Ta$_{3}$VO$_{10}$ (Pm, no. 6), -1.6% biaxial strain in the (001) plane by GGA-PBEsol (remark: doubtful) -> E$_{strained}$ − E$_{unstrained}$ 8.585 meV/atom
Ta$_{2}$W$_{2}$Mo (Fmm2, no. 42), -1.6% uniaxial strain along [001] by EAM (force field) -> E$_{strained}$ − E$_{unstrained}$ 3.857 meV/atom, uniaxial tensile stress (negative in compression) -4.619 GPa
Hf6TaNbC8 (C2/m), -3% biaxial strain in the (001) plane by SevenNet-0 (machine-learned potential) -> E$_{strained}$ − E$_{unstrained}$ 31.91 meV/atom, half-trace of the in-plane stress tensor (compression negative) -14.32 GPa
MgZn$_{3}$O$_{4}$ (P3m1, no. 156), +3% biaxial strain in the (0001) plane by rigid-ion Morse (force field) -> E$_{strained}$ − E$_{unstrained}$ 8.215 meV/atom, half-trace of the in-plane stress tensor (compression negative) 2.434 GPa
rocksalt silver chloride (Fm$\bar{3}$m, no. 225), -1% biaxial strain in the (001) plane by GFN1-xTB (tight binding) -> E$_{strained}$ − E$_{unstrained}$ 1.608 meV/atom, half-trace of the in-plane stress tensor (compression negative) -1.236 GPa
Hf3ZrS6Se2 (Pm), +4.5% biaxial strain in the (001) plane by PET-MAD-S 1.6+D3(BJ) (machine-learned potential) -> E$_{strained}$ − E$_{unstrained}$ 41.11 meV/atom, half-trace of the in-plane stress tensor (compression negative) 6.003 GPa
ScCu$_{2}$InO$_{4}$ (C2/m, no. 12), +2.4% biaxial strain in the (100) plane by PBE+U -> E$_{strained}$ − E$_{unstrained}$ 8.946 meV/atom, half-trace of the in-plane stress tensor (compression negative) 4.173 GPa
InH$_{2}$F (P4/mmm, no. 123), -0.5% biaxial strain in the (001) plane by PET-MAD-S 1.6 (machine-learned potential) -> E$_{strained}$ − E$_{unstrained}$ 0.361 meV/atom, half-trace of the in-plane stress tensor (compression negative) -0.780 GPa